First-principles data

SbSiTe3 (R-3, #148) by r2SCAN+rVV10 => electron DOS mass m$_{de}$ 0.17 m₀, CB effective density of states at room temperature 1.8e+18 cm^-3, energy of the next conduction band above the lowest one 0.46 eV, hole effective mass 0.58 m₀, valence-band density-of-states effective mass 1.5 m₀, effective DOS N$_v$ (T = 300 K) 4.5e+19 cm^-3
radium carbonate (RaCO$_3$) (No. 62) by DFT-r2SCAN => electron DOS mass m$_{de}$ 0.95 m₀, CB effective density of states at room temperature 2.3e+19 cm^-3, energy of the next conduction band above the lowest one 0.05 eV, hole effective mass 3.8 m₀, valence-band density-of-states effective mass 5.0 m₀, effective DOS N$_v$ (T = 300 K) 2.8e+20 cm^-3
Li3BN2 (P21/c) by DFT-r2SCAN => electron DOS mass m$_{de}$ 0.81 m₀, CB effective density of states at room temperature 1.8e+19 cm^-3, energy of the next conduction band above the lowest one 0.24 eV, hole effective mass 2.5 m₀, valence-band density-of-states effective mass 3.3 m₀, effective DOS N$_v$ (T = 300 K) 1.5e+20 cm^-3
Rb$_2$PbP$_2$S$_6$ (No. 166) by r2SCAN+rVV10 => electron DOS mass m$_{de}$ 0.18 m₀, CB effective density of states at room temperature 1.8e+18 cm^-3, energy of the next conduction band above the lowest one 1.04 eV, hole effective mass 0.19 m₀, valence-band density-of-states effective mass 0.20 m₀, effective DOS N$_v$ (T = 300 K) 2.2e+18 cm^-3
SrFeTeO$_6$ (No. 5) by r2SCAN+U => electron DOS mass m$_{de}$ 1.8 m₀, CB effective density of states at room temperature 6e+19 cm^-3, energy separation to the next conduction band of the same spin 3.89 eV, E$_{CBM}$(opposite spin) − E$_{CBM}$ 1.25 eV, hole effective mass 6.7 m₀, valence-band density-of-states effective mass 5.8 m₀
Sr2SnSe2S2 (P21/m) by r2SCAN+rVV10 => electron DOS mass m$_{de}$ 0.62 m₀, CB effective density of states at room temperature 1.2e+19 cm^-3, energy of the next conduction band above the lowest one 0.10 eV, hole effective mass 0.65 m₀, valence-band density-of-states effective mass 0.87 m₀, effective DOS N$_v$ (T = 300 K) 2e+19 cm^-3
Li$_2$MgPdO$_4$ (No. 10) by DFT-r2SCAN => electron DOS mass m$_{de}$ 3.5 m₀, CB effective density of states at room temperature 1.6e+20 cm^-3, energy of the next conduction band above the lowest one 1.08 eV, hole effective mass 2.2 m₀, valence-band density-of-states effective mass 2.9 m₀, effective DOS N$_v$ (T = 300 K) 1.2e+20 cm^-3
Cs2ZrI6 (Fm-3m) by r2SCAN+rVV10 => electron DOS mass m$_{de}$ 5.0 m₀, CB effective density of states at room temperature 2.8e+20 cm^-3, energy of the next conduction band above the lowest one 0.00 eV, hole effective mass 1.1 m₀, valence-band density-of-states effective mass 4.4 m₀, effective DOS N$_v$ (T = 300 K) 2.3e+20 cm^-3
Cs$_3$ScNp$_2$S$_6$ (No. 12) by r2SCAN+rVV10 => electron DOS mass m$_{de}$ 1.3 m₀, CB effective density of states at room temperature 3.6e+19 cm^-3, energy separation to the next conduction band of the same spin 0.13 eV, hole effective mass 1.4 m₀, valence-band density-of-states effective mass 2.1 m₀, effective DOS N$_v$ (T = 300 K) 7.9e+19 cm^-3
HgSnTeO$_6$ (No. 163) by DFT-r2SCAN => electron DOS mass m$_{de}$ 0.22 m₀, CB effective density of states at room temperature 2.5e+18 cm^-3, energy of the next conduction band above the lowest one 2.34 eV, hole effective mass 1.4 m₀, valence-band density-of-states effective mass 7.6 m₀, effective DOS N$_v$ (T = 300 K) 5.3e+20 cm^-3
Cs2InCmI6 (Fm-3m) by r2SCAN+rVV10 => electron DOS mass m$_{de}$ 16 m₀, CB effective density of states at room temperature 1.6e+21 cm^-3, energy separation to the next conduction band of the same spin 0.06 eV, E$_{CBM}$(opposite spin) − E$_{CBM}$ 0.53 eV, hole effective mass 0.37 m₀, valence-band density-of-states effective mass 0.55 m₀
C$_{30}$H$_{28}$Co$_2$N$_6$O$_{10}$ (No. 2) by r2SCAN+rVV10 => electron DOS mass m$_{de}$ 18 m₀, CB effective density of states at room temperature 2e+21 cm^-3, energy separation to the next conduction band of the same spin 0.39 eV, valence-band density-of-states effective mass 19 m₀, effective DOS N$_v$ (T = 300 K) 2.1e+21 cm^-3, VB1–VB2 splitting in the spin channel of the VBM 0.05 eV
LiCuU2O2Se2 (P-4m2) by DFT-r2SCAN => electron DOS mass m$_{de}$ 1.0 m₀, CB effective density of states at room temperature 2.6e+19 cm^-3, energy separation to the next conduction band of the same spin 0.08 eV, hole effective mass 8.4 m₀, valence-band density-of-states effective mass 9.0 m₀, effective DOS N$_v$ (T = 300 K) 6.8e+20 cm^-3
Li$_5$Co$_3$O$_8$ (No. 1) by r2SCAN+U => electron DOS mass m$_{de}$ 21 m₀, CB effective density of states at room temperature 2.3e+21 cm^-3, energy separation to the next conduction band of the same spin 0.16 eV, hole effective mass 15 m₀, valence-band density-of-states effective mass 16 m₀, effective DOS N$_v$ (T = 300 K) 1.7e+21 cm^-3
C42H22N8O2 (C2) by r2SCAN+rVV10 => electron DOS mass m$_{de}$ 2.9 m₀, CB effective density of states at room temperature 1.3e+20 cm^-3, energy of the next conduction band above the lowest one 0.06 eV, valence-band density-of-states effective mass 11 m₀, effective DOS N$_v$ (T = 300 K) 9.6e+20 cm^-3, valence-band separation E$_{v1}$ − E$_{v2}$ 0.28 eV
BaY2GeN4 (Cmcm) by DFT-r2SCAN => electron DOS mass m$_{de}$ 0.52 m₀, CB effective density of states at room temperature 9.5e+18 cm^-3, energy of the next conduction band above the lowest one 0.15 eV, hole effective mass 1.4 m₀, valence-band density-of-states effective mass 6.5 m₀, effective DOS N$_v$ (T = 300 K) 4.1e+20 cm^-3
Ba3GdIrO6 (R-3c) by DFT-r2SCAN => electron DOS mass m$_{de}$ 3.1 m₀, CB effective density of states at room temperature 1.4e+20 cm^-3, energy separation to the next conduction band of the same spin 0.29 eV, hole effective mass 5.7 m₀, valence-band density-of-states effective mass 10 m₀, effective DOS N$_v$ (T = 300 K) 8.5e+20 cm^-3
Ca$_2$InRuO$_6$ (No. 14) by DFT-r2SCAN => electron DOS mass m$_{de}$ 1.7 m₀, CB effective density of states at room temperature 5.7e+19 cm^-3, energy separation to the next conduction band of the same spin 0.04 eV, hole effective mass 2.7 m₀, valence-band density-of-states effective mass 2.5 m₀, effective DOS N$_v$ (T = 300 K) 1e+20 cm^-3
Li$_5$VCl$_8$ (No. 65) by r2SCAN+U => electron DOS mass m$_{de}$ 12 m₀, CB effective density of states at room temperature 1e+21 cm^-3, energy separation to the next conduction band of the same spin 1.15 eV, hole effective mass 33 m₀, valence-band density-of-states effective mass 18 m₀, effective DOS N$_v$ (T = 300 K) 1.9e+21 cm^-3
C18H11ClN2S (P-1) by r2SCAN+rVV10 => electron DOS mass m$_{de}$ 6.2 m₀, CB effective density of states at room temperature 3.9e+20 cm^-3, energy of the next conduction band above the lowest one 0.21 eV, hole effective mass 17 m₀, valence-band density-of-states effective mass 11 m₀, effective DOS N$_v$ (T = 300 K) 8.6e+20 cm^-3
C$_{12}$H$_{11}$N$_3$O$_3$ (No. 2) by r2SCAN+rVV10 => electron DOS mass m$_{de}$ 6.4 m₀, CB effective density of states at room temperature 4e+20 cm^-3, energy of the next conduction band above the lowest one 0.15 eV, hole effective mass 2.8 m₀, valence-band density-of-states effective mass 4.1 m₀, effective DOS N$_v$ (T = 300 K) 2.1e+20 cm^-3
RbKGa$_2$Cl$_8$ (No. 148) by r2SCAN+rVV10 => electron DOS mass m$_{de}$ 0.58 m₀, CB effective density of states at room temperature 1.1e+19 cm^-3, energy of the next conduction band above the lowest one 0.63 eV, hole effective mass 11 m₀, valence-band density-of-states effective mass 14 m₀, effective DOS N$_v$ (T = 300 K) 1.3e+21 cm^-3
Cs$_2$(NH$_3$)H$_2$ (No. 8) by DFT-r2SCAN => electron DOS mass m$_{de}$ 2.2 m₀, CB effective density of states at room temperature 8e+19 cm^-3, energy of the next conduction band above the lowest one 0.51 eV, hole effective mass 1.6 m₀, valence-band density-of-states effective mass 1.7 m₀, effective DOS N$_v$ (T = 300 K) 5.5e+19 cm^-3
Ba2SrBi6Ta6O27 (Immm) by DFT-r2SCAN => electron DOS mass m$_{de}$ 1.2 m₀, CB effective density of states at room temperature 3.2e+19 cm^-3, energy of the next conduction band above the lowest one 0.02 eV, hole effective mass 3.4 m₀, valence-band density-of-states effective mass 4.2 m₀, effective DOS N$_v$ (T = 300 K) 2.2e+20 cm^-3
LTO lanthanum cuprate by DFT-r2SCAN => electron DOS mass m$_{de}$ 3.9 m₀, CB effective density of states at room temperature 1.9e+20 cm^-3, energy separation to the next conduction band of the same spin 0.00 eV, hole effective mass 1.3 m₀, valence-band density-of-states effective mass 4.0 m₀, effective DOS N$_v$ (T = 300 K) 2e+20 cm^-3
K$_3$LaGe$_2$O$_7$ (No. 194) by DFT-r2SCAN => electron DOS mass m$_{de}$ 0.56 m₀, CB effective density of states at room temperature 1.1e+19 cm^-3, energy of the next conduction band above the lowest one 0.42 eV, hole effective mass 3.3 m₀, valence-band density-of-states effective mass 4.8 m₀, effective DOS N$_v$ (T = 300 K) 2.7e+20 cm^-3
KBeP (No. 62) by DFT-r2SCAN => electron DOS mass m$_{de}$ 3.8 m₀, CB effective density of states at room temperature 1.9e+20 cm^-3, energy of the next conduction band above the lowest one 0.00 eV, hole effective mass 0.54 m₀, valence-band density-of-states effective mass 3.8 m₀, effective DOS N$_v$ (T = 300 K) 1.8e+20 cm^-3
Ca$_2$EuBi$_2$ (No. 164) by r2SCAN+rVV10 => electron DOS mass m$_{de}$ 1.5 m₀, CB effective density of states at room temperature 4.4e+19 cm^-3, energy separation to the next conduction band of the same spin 0.25 eV, hole effective mass 13 m₀, valence-band density-of-states effective mass 8.6 m₀, effective DOS N$_v$ (T = 300 K) 6.4e+20 cm^-3
SrErNpO6 (P-31c, #163) by DFT-r2SCAN => electron DOS mass m$_{de}$ 34 m₀, CB effective density of states at room temperature 4.9e+21 cm^-3, energy of the next conduction band above the lowest one 0.00 eV, hole effective mass 5.1 m₀, valence-band density-of-states effective mass 7.8 m₀, effective DOS N$_v$ (T = 300 K) 5.4e+20 cm^-3
RbYHgO$_3$ (No. 11) by DFT-r2SCAN => electron DOS mass m$_{de}$ 1.0 m₀, CB effective density of states at room temperature 2.6e+19 cm^-3, energy of the next conduction band above the lowest one 0.42 eV, hole effective mass 3.7 m₀, valence-band density-of-states effective mass 6.4 m₀, effective DOS N$_v$ (T = 300 K) 4e+20 cm^-3
Na$_2$BaTa$_2$O$_7$ (No. 139) by DFT-r2SCAN => electron DOS mass m$_{de}$ 1.2 m₀, CB effective density of states at room temperature 3.4e+19 cm^-3, energy of the next conduction band above the lowest one 0.07 eV, hole effective mass 3.1 m₀, valence-band density-of-states effective mass 4.5 m₀, effective DOS N$_v$ (T = 300 K) 2.4e+20 cm^-3
Li$_2$PtS$_2$ (No. 71) by DFT-r2SCAN => electron DOS mass m$_{de}$ 1.3 m₀, CB effective density of states at room temperature 3.6e+19 cm^-3, energy of the next conduction band above the lowest one 2.34 eV, hole effective mass 0.95 m₀, valence-band density-of-states effective mass 0.96 m₀, effective DOS N$_v$ (T = 300 K) 2.3e+19 cm^-3